Compound & Space group & System & Theory & Remark & Result & lab value \\
\hline
GaSb & - & silicon replacing antimony (Si_Sb) & HSE06 + a hydrogenic model with r2SCAN's band mass & an unsure finite-size correction; spin-orbit coupling matters here, and is left out; not checked against measurements & transition level above valence band (0/-1) 0.02 eV; transition level below conduction band (0/-1) 0.86 eV & GaSb (F-43m): defect level above the valence band 0.0094 eV (for Si, acceptor, Sb site), defect level above the valence band 0.0094 eV (for Si, acceptor) \\
pristine molybdenum (110) substrate & - & C atom (in C2H5N; bonded to 3 H and N) of the adsorbed product of the step NMe2* → MeN=CH2* + H* (earlier: NMe2 is adsorbed alone), adsorbed at an areal density of 0.89/nm² & r2SCAN on r2SCAN+rVV10 geometries & the product may have lower forms & Bader charge of C (ground state) 0.34 e; Bader charge of C (with the core hole, counting its charge) -0.78 e; adsorbate's gain of Bader electrons with the core hole (which overstates the charge transfer) 0.51 & - \\
amorphous InGaZnO4 (cooled at 3 K/ps) & - & O atom (bonded to 2 Ga and 1 Zn at 1.85 to 2.07 Å), defect-free, quenched sample 8 & HSE06 on r2SCAN geometries & such values missed their lab check; a learned potential made the glass; the sign means little, as η is near 1 & quadrupole coupling C_Q of ¹⁷O 2.66 MHz & - \\
a free-standing (100) film of 8 cation layers cut from θ (C2/m) Al2O3 & - & indexed on a 11.8 × 2.9 × 5.6 Å cell, bare & one-shot HSE06 on r2SCAN+rVV10 orbitals and geometries & this method missed its lab check; the k-mesh can miss a band edge & ionisation energy (from the bulk band edge, mean of both faces) 7.87 eV & - \\
Al3Nb & I4/mmm & Al on Nb's site paired with one Nb vacancy, D022 structure & r²SCAN & this method missed its lab check on diffusion in compounds & migration barrier (in the basal plane) 4.88 eV; activation energy of diffusion, formation plus migration (in the basal plane, stoichiometric crystal at 300 °C) 9.50 eV; migration barrier counted from the lowest metastable state on its path (in the basal plane) 4.69 eV; migration barrier (along c) 5.86 eV; activation energy of diffusion, formation plus migration (along c, stoichiometric crystal at 300 °C) 10.47 eV; migration barrier counted from the lowest metastable state on its path (along c) 5.57 eV & - \\
clean (0001) surface of ruthenium & - & reaction Ru(tmm)(CO)3 → C7H5O3Ru* + H* (by C-H scission; Ru(tmm)(CO)3 = tricarbonyl(trimethylenemethane)ruthenium) at a full inhibitor layer of pentanenitrile (bound by BuCN → C5H8N* + ½ H2; 2.5 per nm²), less one molecule per cell,, lateral cell area: 1.57 nm² & rev-vdW-DF2//r2SCAN+rVV10 & not checked against measurements & transition-state energy (relative to the separated reactants) -2.36 eV; activation barrier (from the adsorbed state) 0.46 eV; shift of the transition-state energy by the inhibitor (inhibited less uninhibited surface, each at its best site) 0.67 eV; reaction energy (from the separated reactants to the adsorbed products) -2.77 eV & - \\
MoOCl4 + N2H4 → MoO(NH2NH)Cl3 + HCl (gas-phase protonolysis) & - & - & transition-state theory with Eckart tunneling on CCSD(T)//ωB97X-D3(BJ) & the same calculation in ωB97M-V missed its lab check on rates; overstated, as the saddle lies below the reactants; its basis overbinds saddles with such heavy atoms, so the barrier is probably too low & log10 of the rate constant in cm³ molecule⁻¹ s⁻¹ (100 °C, high-pressure limit) -9.8; log10 of the rate constant in cm³ molecule⁻¹ s⁻¹ (200 °C, high-pressure limit) -10.8; log10 of the rate constant in cm³ molecule⁻¹ s⁻¹ (300 °C, high-pressure limit) -11.4; log10 of the rate constant in cm³ molecule⁻¹ s⁻¹ (400 °C, high-pressure limit) -11.8 & - \\
the aqueous conversion of [Hf(NH2O)(OH)3(H2O)2] (distorted pentagonal bipyramidal, singlet, ligand bound by 1 O on N and 1 amine N) to [Hf(NH2OH)(OH)4(H2O)] (octahedral, singlet, ligand bound by 1 O on N, protonated at amine N) & - & balanced by liquid water; ligand, in any protonation state: hydroxylamine & LC-ωPBE-D3(BJ)/SMD//B3LYP-D4 with no outer waters & not checked against measurements & standard Gibbs energy change at 25 °C -6.2 kJ/mol & - \\
initially bare wurtzite ZnO(10-10) slab with 8.9 adsorbed HBr per nm² & - & lateral cell area of 1.34 nm² & rev-vdW-DF2//r2SCAN+rVV10 & a rebuilt layer, which a real surface needn't reach & shift of the vacuum level from the unmodified surface (against the potential deep in the slab) 1.19 eV & - \\
H2S adsorbed on β-Si3N4(0001) with 6.0 Cl and 6.0 NH per nm² & - & coverage 0.67 per nm², intact & r2SCAN+rVV10 & - & shortest nonbonded distance from adsorbate H to surface Cl 2.85 Å; largest change in S-H bond length on adsorption 0.001 Å & - \\
tetragonal P42/nmc ZrO2 with Al substituting 3.12% of the cation sites and F substituting 1.56% of the anion sites & - & cell and ions relaxed to zero stress, single Zr31AlO63F SQS cell & r2SCAN+rVV10 & not checked against measurements & mean optical permittivity 5.02 & - \\
Cu & Fm-3m & cleavage through a sheet of Ca on Cu sites in the (111) plane, 4.52 Ca per nm² or 1 per 4 primitive cells of the plane, neutral cell, cut between atomic planes 2.06 Å apart, with Ca in the crystal before cleaving & r²SCAN & - & Bader charge of Ca 1.15 e; shortest Ca-Cu distance 2.527 Å; expansion normal to the sheet 0.36 Å & - \\
amorphous In-Zn oxide (In:Zn = 1:3) & - & O atom (bonded to 4 Zn; to 3 Zn without the defect; 3.79 Å from the defect) at interstitial H (charge +1; as a hydroxyl; nearest metals Zn at 2.4 Å, Zn at 2.5 Å, Zn at 2.6 Å, In at 2.7 Å and Zn at 2.8 Å) & r²SCAN & not checked against measurements; a learned potential made the glass; includes a lasting rearrangement of the glass; without the cell's charged background, about 0.2 eV higher per unit of positive charge; with the core hole its sign may differ & initial-state O 1s binding-energy shift (relative to its element's mean in the defect-free film) 0.18 eV; initial-state O 1s binding-energy shift (relative to the same atom without the defect) 0.60 eV & - \\
hydroxylated monoclinic HfO2(-111), with 2.3 terminal OH and 2.3 bridging OH per nm² & - & surface O atom (bonded to H and Hf, and to Hf of the adsorbate; 0.1 Å above the adsorbate-free surface's top heavy atom) beside the adsorbed product of the step O-H* + HfBr4 → O-HfBr3* + HBr, coverage 0.76 per nm² & r2SCAN ΔSCF on r2SCAN+rVV10 geometries & its lab check passed, but had no case like this; the product may have lower forms & core-level O 1s binding energy (from the vacuum level of the adsorbate-free surface, calibrated to one measured line) 537.15 eV; core-level O 1s binding-energy shift (relative to the substrate's own line) 1.95 eV; initial-state part of the O 1s shift (relative to the substrate's own line) 1.01 eV; final-state (screening) part of the O 1s shift (relative to the substrate's own line) 0.94 eV & - \\
decomposition CO2* → CO* + O* over Ni-terminated δ-Ni2Si(100), indexed with b < a < c & - & - & rev-vdW-DF2 & - & O-C distance in the transition state (breaking bond) 1.61 Å; magnitude of the transition state's imaginary frequency (rigid slab) 365 cm-1; net Bader charge on the adsorbate in the transition state -1.15 e; zero-point correction to the forward barrier -0.05 eV & - \\
transition state (TS) for gas-phase formation of Al(Si(OSiH3)3)(CH3)2 and CH4 from Al(CH3)3 and SiH(OSiH3)3 & - & singlet path; second reactant: a molecular model of a hydride; surface modeled: silica & ωB97X-D3(BJ) & - & Al-C distance (breaking bond) 2.12 Å; Al-C Mayer bond order (breaking bond) 0.65; H-Si distance (breaking bond) 1.87 Å; H-Si Mayer bond order (breaking bond) 0.37; Al-Si distance (forming bond) 2.60 Å; Al-Si Mayer bond order (forming bond) 0.41 & - \\
O-deficient site (V_O) with 2 F added, close to the a-HfO2/a-InGa3Zn2O8 interface & - & 2.5 Å deep in a-InGa3Zn2O8, measured from interface 1 & HISS & one site in one model; shallow levels aren't counted & stable charge across the gap of amorphous InGa3Zn2O8 0.00 e & - \\
amorphous SiO2 surface with an OH density of 4.1 nm⁻² & - & reaction O-H* + Hf(OiPr)4 → O-Hf(OiPr)3* + iPrOH (Hf(OiPr)4 = tetraisopropoxohafnium) at a full inhibitor layer of bis(dimethylamino)dimethylsilane (bound by SiMe2(NMe2)2 + H* → SiC4H12N* + C2H7N; 2.1 per nm²), supercell area 1.45 nm², p_gas = 10 Pa & transition-state theory on optB88-vdW//r2SCAN+rVV10 & not checked against measurements; an unconfirmed saddle; one patch of a glass that a learned potential made; the slab has a lower form; with estimated vibrations & Arrhenius activation energy of the reaction from the adsorbed state (250 °C) 0.73 eV; log10 of the rate constant of the reaction from the adsorbed state in s⁻¹ (250 °C) 6.0; log10 of the reverse rate constant in s⁻¹ (250 °C) 6.8; log10 of the reaction probability per collision (250 °C) -4.0 & - \\
CHCC adsorbed on Al/Ni-terminated NiAl(110) & - & - & optB88-vdW//rev-vdW-DF2 & the same calculation in rev-vdW-DF2 missed its lab check & formation energy (against CH4(g) and H2(g)) 5.09 eV & - \\
amorphous SiN:H containing 20 at.% hydrogen (modeled as Si44N62H26) & - & reaction Si-H + H2 → Si-H + H2 of one molecule with one Si-H bond, one representative bond, length 1.47 Å, reacting Si center with 1 H and 3 N neighbors, departing H with 1 Si & transition-state theory on r2SCAN+rVV10 & not checked against measurements; the glass is a bond-switching model; other bonds change too; no tunnelling or back reaction & log10 of the prefactor in s⁻¹ (including the zero-point term, 25 °C) 11.6; log10 of the rate constant in s⁻¹ (once the molecule is beside the bond, 400 °C) -8.5; log10 of the rate per bond in s⁻¹ (in equilibrium with the gas at 1 bar, 400 °C) -13.7; log10 of the prefactor in s⁻¹ (including the zero-point term, 400 °C) 11.4; log10 of the rate constant in s⁻¹ (once the molecule is beside the bond, 900 °C) -0.2; log10 of the rate per bond in s⁻¹ (in equilibrium with the gas at 1 bar, 900 °C) -5.1 & - \\
polar orthorhombic (Pca21) Hf0.5Zr0.5O2 & - & σ = 0, Hf16Zr16O64 SQS (one configuration), homogeneous P reversal through Pbcm, O anions traversing the metal planes & r2SCAN+rVV10 & this method missed its lab check; real films switch at far lower fields & intrinsic coercive field from the path's steepest slope (forward) 15.5 MV/cm; intrinsic coercive field from the path's steepest slope (backward) 15.6 MV/cm & - \\
the gas-phase dissociative ionization e⁻ + NCO → CN⁺ + O + 2 e⁻ & - & parent molecule: the neutral radical of the isocyanato ligand & B2GP-PLYP-D3(BJ)//ωB97X-D3(BJ) & not checked against measurements & thermochemical threshold energy at 0 K 19.91 eV & - \\
rutile TiO2 with 1 Ba_Ti and 2 H_i per 16-f.u. cell & - & lowest-energy configuration in the search, zero-stress geometry, symmetry P1, a ≤ b along the parent rutile axes & PBEsol on r2SCAN+rVV10 geometries & this method missed its lab check; the rutile cell is partly reconstructed; the rutile cell can't hold a distortion that may lower it & optical permittivity along a 6.45; optical permittivity along b 6.53; optical permittivity along c 7.50 & - \\
gaseous SiF3(OH) & - & name: trifluoro(hydroxy)silane & PBE0-D3(BJ)//ωB97X-D3(BJ) & not checked against measurements; the ion is at best metastable & adiabatic electron affinity -0.52 eV; anion vertical detachment energy 2.12 eV & - \\
the aqueous cleavage of the B-N bond of B(OH)2-NHSiH3 (a cluster model of SiBN) by H3PO4 & - & 3 further explicit waters, etchant at 1 mol/L, associative path & ωB97M-V/C-PCM//B3LYP-D4 & this method missed its lab check; the change with temperature is unreliable & log10 of the Eyring rate per bond in s⁻¹ (80 °C, 1 mol/L of etchant) 3.4; log10 of the Eyring rate per bond in s⁻¹ (160 °C, 1 mol/L of etchant) 3.4 & - \\
AsGa & - & phosphorus replacing gallium (P_Ga), charge +1, spin 1/2, about C3v symmetry, nucleus: As with 1 P at 2.46 Å and 3 Ga at 2.48 to 2.49 Å, with the most spin, mean of 3 alike & HSE06 & the isotropic part lacks core polarization; in a test radical the isotropic part was over 25% off the all-electron value & principal ⁷⁵As hyperfine value (smallest in size) 195 MHz; principal ⁷⁵As hyperfine value (middle in size) 196 MHz; principal ⁷⁵As hyperfine value (largest in size) 351 MHz & - \\
a free-standing (011) film of 8 cation layers cut from polar orthorhombic (Pca21) Hf0.5Zr0.5O2 & - & polar axis c, Hf and Zr in alternate planes, with 3 × (O replaced by NH) on each face per 37 Å² cell & one-shot HSE06 on r2SCAN+rVV10 orbitals and geometries & not checked against measurements; it may have no barrier to the lower form; sensitive to the arrangement of H; only metastable; the k-mesh can miss a band edge & ionisation energy (polarization's positive face) 4.72 eV; ionisation energy (polarization's negative face) 5.48 eV; electron affinity (polarization's positive face) 0.74 eV; electron affinity (polarization's negative face) 1.50 eV; theoretical band gap (counting any surface states) 4.0 eV & - \\
180° ferroelectric domain wall parallel to (100) in the polar orthorhombic (Pca2_1) phase of Hf0.5Zr0.5O2 & - & with the tetragonal pattern kept and the polar layers in register, cations ordered in planes that alternate along c, at +2% biaxial strain across the polar axis & HSE06 on r2SCAN+rVV10 geometries & not checked against measurements & theoretical band gap (of a single domain, on the supercell's k-mesh) 5.6 eV; theoretical band gap (with the walls, on the supercell's k-mesh) 5.4 eV; valence band edge relative to a single domain's 0.15 eV; conduction band edge relative to a single domain's -0.07 eV & - \\
[Sb(OH)3](aq) + C2H5NO2 ⇌ [Sb(C2H4NO2)(OH)2(H2O)](aq) & - & ligand, in any protonation state: glycinate & ωB97M-V/C-PCM//B3LYP-D4 with no outer waters & not checked against measurements, and ωB97M-V/SMD's mean absolute error on binding constants is 8.1 log units & log10 of the equilibrium constant at 25 °C 1.8 & - \\
GaN & - & fluorine at an interstitial site (F_i), charge 0, spin 1/2, about Cs symmetry, nucleus: F with 1 Ga at 1.87 Å and 1 N at 2.14 Å, part of the defect, 2.14 Å from the atom with the most spin & HSE06 & this charge is never the stable one; in a test radical the isotropic part was over 25% off the all-electron value & principal ¹⁹F hyperfine value (smallest in size) 183 MHz; principal ¹⁹F hyperfine value (middle in size) 183 MHz; principal ¹⁹F hyperfine value (largest in size) 624 MHz; core-polarization part of the isotropic ¹⁹F hyperfine coupling -97.3 MHz & - \\
clean (110) surface of tungsten & - & MoF6 adsorbed on a full inhibitor layer of butanethiol (bound by BuSH → C4H9* + S* + ½ H2; 2.7 per nm²), less one molecule per cell,, supercell area 1.48 nm², p_gas = 10 Pa & transition-state theory on r2SCAN+rVV10 & not checked against measurements; with estimated vibrations & log10 of the equilibrium fractional coverage by the intact molecule, ignoring reactions (400 °C) 0.0 & - \\
amorphous SiO_x network with stoichiometry x = 1.5 (represented by Si44O66) & - & one H2 molecule, at the migration bottleneck of one glass model, inside a ring with 8 Si and 6 O members, centred 2.05 Å from the nearest atom before gas insertion, tightest contact 2.05 Å from guest H to host O & PBE0-D3(BJ) on r2SCAN+rVV10 geometries & not checked against measurements; the glass is a bond-switching model & barrier to permeation (highest point of the easiest path through the glass, relative to the free gas) 0.43 eV; barrier to diffusion (highest point of the easiest path through the glass, relative to the lowest site) 0.58 eV & - \\